First-principles data

Task: estimate the HSE06 hybrid DFT result for Al on Ti's site next to a vacancy of O in rutile TiO2 [P42/mnm] (charge 0, spin 1/2, about C1 symmetry, nucleus: O with 3 Ti at 1.87 to 2.01 Å, 2.01 Å from the atom with the most spin).
Answer: ¹⁷O A-tensor eigenvalue of smallest magnitude -0.11 MHz, oxygen-17 hyperfine interaction tensor eigenvalue with the middle absolute value 9.59 MHz, oxygen-17 hyperfine interaction tensor eigenvalue farthest from zero 13.1 MHz and core-polarization contribution to the ¹⁷O isotropic hyperfine coupling constant -1.65 MHz

Task: estimate the r2SCAN+rVV10 result for (Sr, Ge)-codoped w-AlN with Sr on 4.17% and Ge on 4.17% of cation sites (zero stress, one Al$_{44}$Sr$_{2}$Ge$_{2}$N$_{48}$ special quasirandom structure (SQS), single-domain).
Answer: clamped-ion piezoelectric constant e33 -0.45 C/m², internal-strain contribution to the piezoelectric constant e33 1.94 C/m² and frozen-ion elastic constant C33 452 GPa

Q: What does r2SCAN meta-GGA give for the coherent interface of Al(111) with Ti-terminated TiN(111) (domain-matched at 1:1 surface unit cells, 0° twist, TiN carrying strains of -5.6% and -5.6%) (remark: an idealized interface; the partner is strained, as a thick film wouldn't be)?
A: The r$_{min}$(Al–N) across the interface is 3.83 Å and the r$_{min}$(Al–Ti) across the interface is 2.79 Å.

Q: What does rev-vdW-DF2//r2SCAN+rVV10 give for the reaction O-H* + O-Hf(NEtMe)3* → (O)2Hf(NEtMe)2* + HNEtMe (later ligand exchange; following O-H* + Hf(NEtMe)4 → O-Hf(NEtMe)3* + HNEtMe; the grafted Hf is bonded to two O of the surface) on m-HfO$_{2}$($\bar{1}$11) surface with mixed hydroxylation, 2.3 bridging and 2.3 terminal OH per nm² (surface cell area 1.31 nm²) (remark: not checked against measurements)?
A: The ΔE to the non-interacting products (reaction energy) is 1.32 eV, the reaction energy to separated products at the most favorable site found is 0.78 eV, the ΔE(ads. products), pre-desorption reaction energy is 0.56 eV and the E$_{des}$ of the gaseous product is 0.76 eV.

Q: What does r2SCAN+rVV10 give for a C atom (in CH3; bonded to 3 H, and to 3 W of the surface) of reacted AlMe2(OiPr) (split into C4H10AlO (on W) and CH3 (on W)) on bare W(110) (coverage 0.88 per nm²) (remark: other products may be lower)?
A: The minimum C–H bond length is 1.11 Å, the maximum bond distance r$_{max}$(C–H) is 1.12 Å, the shortest C–W bond length to the surface is 2.25 Å, the largest C(adsorbate)–W(surface) bond distance is 2.46 Å and the height along the surface normal, measured from the adsorbate-free slab's topmost heavy atom is 1.8 Å.

Task: estimate the DFT-LDA result for Gd-doped monoclinic HfO$_{2}$ (P21/c) with Gd on 6.25% of cation sites and charge-compensating vacancies on 1.56% of O sites (in-plane cell vectors of the polar phase's (001) plane scaled by 0% biaxial strain, own orientation of lowest energy, one special quasi-random Hf$_{30}$Gd$_{2}$O$_{63}$ cell) (remark: not checked against measurements).
Answer: smallest of the three pseudocubic lattice parameters 4.996 Å, median of the three pseudocubic lattice parameters 5.199 Å and longest pseudocubic lattice parameter 5.241 Å

Task: estimate the scalar-relativistic r2SCAN result for an isolated neutral Ir–Ir atom pair (lowest-energy state found, with respect to the isolated atoms) (remark: not checked against measurements; lacks spin-orbit coupling, which matters here).
Answer: energy relative to the separated atoms at R = 1.1 Å 185.9 eV, energy relative to the separated atoms at R = 1.2 Å 111.8 eV, energy relative to the separated atoms at R = 1.3 Å 66.30 eV, energy relative to the separated atoms at R = 1.4 Å 38.32 eV, energy relative to the separated atoms at R = 1.5 Å 21.14 eV and energy relative to the separated atoms at R = 1.6 Å 10.66 eV

Task: estimate the r2SCAN+rVV10 on rescaled rev-vdW-DF2 geometries result for Ni in place of one Si atom in the top plane of the Si-terminated IrSi(011) surface (axes b < a < c) (remark: the same calculation in rev-vdW-DF2 missed its lab check on pure metals).
Answer: Ni-for-Si replacement energy (reference states: ferromagnetic solid for Ni, elemental solid for Si) 2.38 eV and segregation energy E$_{seg}$ with respect to the same type of site at a depth of 4.5 Å (negative if this site is favoured) -0.56 eV

Task: estimate the a mean-field microkinetic model on optB88-vdW//rev-vdW-DF2 (worse than guessing on published processes) result for the MoO$_{2}$Cl$_{2}$/HCOOH thermal ALD process for Mo on Mo(110) (doses: 10 Pa for 2 s then 100 Pa for 10 s, with 5 s purges) (remark: this model missed its lab check; saturation is unsure, as dense layers rebuild the surface).
Answer: lower limit of the ALD temperature window (scanned from 50 to 400 °C) 50 °C

Q: What does scalar-relativistic PBE0 give for a single gas-phase pair of neutral Co and Kr atoms (lowest-energy state found, with respect to the isolated atoms) (remark: not checked against measurements)?
A: The energy relative to the separated atoms at R = 0.25 Å is 9962.4 eV, the energy relative to the separated atoms at R = 0.3 Å is 6592.4 eV, the energy relative to the separated atoms at R = 0.35 Å is 4377.4 eV, the energy relative to the separated atoms at R = 0.4 Å is 2998.4 eV, the energy relative to the separated atoms at R = 0.45 Å is 2138.3 eV and the energy relative to the separated atoms at R = 0.5 Å is 1570.1 eV.

Q: What does r2SCAN+rVV10 give for an O vacancy near the interface of nitrided SiO2 on Si(001) (1.2 Å into the amorphous SiO2 from interface 1, total charge 0, reaction: Si-Si + H2 → Si-H + H-Si) (remark: one path at one site in one model; not checked against measurements)?
A: The forward reaction barrier is 2.34 eV, the backward barrier is 2.14 eV and the ΔE$_{rxn}$ is 0.20 eV.

Q: What does TASK on r2SCAN geometries give for InAs (F-43m) with Sn on 6.25% of the In sites (1.1×10²¹ cm⁻³) (periodic array of neutral dopants, at the undoped r2SCAN+rVV10 lattice, no spin-orbit coupling) (remark: the same calculation in HSE06 missed its lab check; the sampled k-points may miss some valleys)?
A: The Fermi energy measured from the top of the valence band is 1.796 eV and the increase in the optical gap ΔE$_{g}$,opt is 1.280 eV.